Formula & Symmetry & Case & Functional & Remark & Result \\
\hline
LaV0.5Fe0.5O3 & P21/c & random alloy & r2SCAN+U & - & mean sizes of spin moments in atomic spheres (Fe) 3.92 μB; mean sizes of spin moments in atomic spheres (V) 1.42 μB \\
Sr2Mo0.25Ru0.75O4 & I4/mmm & random alloy & r2SCAN+U & One of its two starts of the spins gave no result, and may have been far lower, so its energies are only upper limits & mean sizes of spin moments in atomic spheres (Ru) 0.92 μB; mean sizes of spin moments in atomic spheres (Mo) 0.54 μB; mean sizes of spin moments in atomic spheres (O) 0.08 μB \\